Computed values

formula; symmetry; case; method; remark; result
α-quartz silicon dioxide; P3221; Ga-N pair (Ga_Si–N_O), charge -1, spin 1/2, about C1 symmetry, nucleus: O with 2 Si at 1.60 to 1.62 Å, 2.68 Å from the atom with the most spin; r²SCAN on HSE06 geometries; -; "¹⁷O nuclear quadrupole coupling e²Qq/h -5.02 MHz; Voronoi atomic spin population ρ 0.007 electrons"
monoclinic hafnia; P21/c; vacancy on the Hf sublattice (V_Hf), charge +1, spin 1/2, about C1 symmetry, nucleus: O with 2 O at 1.41 to 1.43 Å and 1 Hf at 2.68 Å, part of the defect, 3.16 Å from the atom with the most spin; r²SCAN on HSE06 geometries; "a lower, rearranged state exists; the state is in doubt"; "¹⁷O nuclear quadrupole coupling e²Qq/h 21.6 MHz; Voronoi atomic spin population ρ 0.006 electrons"
alpha-aluminum oxide; R-3c; C-vacancy pair (C_Al–V_Al), charge +1, spin 3/2, about C1 symmetry, nucleus: O with 4 Al at 1.85 to 2.07 Å, 2.44 Å from the atom with the most spin; r²SCAN on HSE06 geometries; "a state with opposed spins is lower; the ground state is unsure; the sign means little, as η is near 1"; ¹⁷O nuclear quadrupole coupling e²Qq/h 0.87 MHz
IGZO; P2/m, #10; Ga-site Tc, Ga and Zn ordered in rows, charge +3, spin 1/2, about Cs symmetry, nucleus: O with 1 Tc at 1.78 Å and 2 Zn at 2.12 Å, 1.78 Å from the atom with the most spin; r²SCAN on HSE06 geometries; -; "¹⁷O nuclear quadrupole coupling e²Qq/h 5.87 MHz; Voronoi atomic spin population ρ 0.133 electrons"